{"formula": "RuNiCu", "sg": "Imm2", "case": "under 5 GPa pressure", "xc": "SCAN", "density of states within about 0.2 eV of the Fermi level [states/eV per atom]": 1.308, "mean Fermi velocity [10⁵ m/s]": 2.254}
{"formula": "NbNi2Al5", "sg": "I4/mmm", "xc": "DFT-LDA", "density of states within about 0.2 eV of the Fermi level [states/eV per atom]": 0.294}
{"formula": "ZrCo5", "sg": "F-43m", "xc": "WC", "density of states within about 0.2 eV of the Fermi level [states/eV per atom]": 1.265, "spin polarisation near the Fermi level [%]": -71.38, "largest spin moment on one atom [μB]": 1.612}
{"formula": "CaPdAgSi2", "sg": "I-4m2", "xc": "LAK", "density of states within about 0.2 eV of the Fermi level [states/eV per atom]": 0.414}
{"formula": "Hf2Zr2Al3", "sg": "P6/mmm", "case": "biaxially strained by -1% in the (0001) plane", "xc": "HSE06 hybrid DFT", "density of states within about 0.2 eV of the Fermi level [states/eV per atom]": 0.310, "energy relative to the unstrained cell [meV/atom]": 3.374, "mean in-plane stress, positive in tension [GPa]": -2.812}
{"formula": "InGa2BAs4", "sg": "R3m", "xc": "GGA-PBEsol", "density of states within about 0.2 eV of the Fermi level [states/eV per atom]": 0.039}
{"formula": "ZrTaS2Te2", "sg": "P3m1", "case": "uniaxial strain ∥ [1-100]: -3.6%", "xc": "SOGGA", "density of states within about 0.2 eV of the Fermi level [states/eV per atom]": 0.579}
{"formula": "3R-TaS2", "sg": "R3m", "case": "biaxially strained by +1% in the (0001) plane", "xc": "BEEF-vdW", "density of states within about 0.2 eV of the Fermi level [states/eV per atom]": 0.837, "mean Fermi velocity [10⁵ m/s]": 2.373, "energy relative to the unstrained cell [meV/atom]": 2.984, "mean in-plane stress, positive in tension [GPa]": 2.294}
{"formula": "ordered Tl2S0.5Se0.5", "sg": "C2/m", "case": "biaxially strained by -1.6% in the (010) plane", "xc": "HSE03", "density of states within about 0.2 eV of the Fermi level [states/eV per atom]": 0.053}
{"formula": "PdSnBiSb", "sg": "Pm", "xc": "GGA-PBEsol", "density of states within about 0.2 eV of the Fermi level [states/eV per atom]": 0.358}
{"formula": "Co3AgAl4", "sg": "P4/mmm", "xc": "HLE17", "density of states within about 0.2 eV of the Fermi level [states/eV per atom]": 0.513}
{"formula": "ZrSn5Ga2O2", "sg": "Amm2", "xc": "TM", "remark": "doubtful", "density of states within about 0.2 eV of the Fermi level [states/eV per atom]": 0.341}